With DFT (PBE), we obtain for Ca2FeGaO6 in P2_1/c a calculated least direct gap of 0.91 eV.
With DFT (PBE), we obtain for Mg2IrH7 in Fm-3m a calculated least direct gap of 2.39 eV.
Calculations on barium nickel vanadate in R-3 with HSE06 hybrid DFT yield a calculated least direct gap of 4.05 eV.
Calculations on Na5VO4(SO4) in P-42m with r2SCAN meta-GGA yield a calculated least direct gap of 4.51 eV.
With HSE06 hybrid DFT, we obtain for CuMgAlCl6 in P1 a calculated least direct gap of 4.35 eV.
As measured, Cu2O(SO4) (dolerophanite, C2/m) has a density of 4.16 g/cm³ (single crystal, calculated from X-ray cell). Calculations on copper oxysulfate in Fddd with HSE06 hybrid DFT yield a calculated least direct gap of 3.75 eV and a density of 4.42 g/cm³.
Calculations on strontium metavanadate in C2/m with r2SCAN meta-GGA yield a calculated least direct gap of 3.32 eV.
With HSE06 hybrid DFT, we obtain for TlSc2F7 in Cmmm a calculated least direct gap of 6.44 eV.
Calculations on LiMnH2F6 in P-1 with r²SCAN+rVV10 yield a calculated least direct gap of 2.63 eV.
Calculations on potassium trifluoroberyllate in P2_12_12_1 with HSE06 hybrid DFT yield a calculated least direct gap of 9.43 eV.
Calculations on Cs2LiInF6 in P-3m1 with HSE06 hybrid DFT yield a calculated least direct gap of 7.82 eV.
Calculations on Cs2Li2Hg3S5 in Cm with HSE06 hybrid DFT yield a calculated least direct gap of 1.88 eV.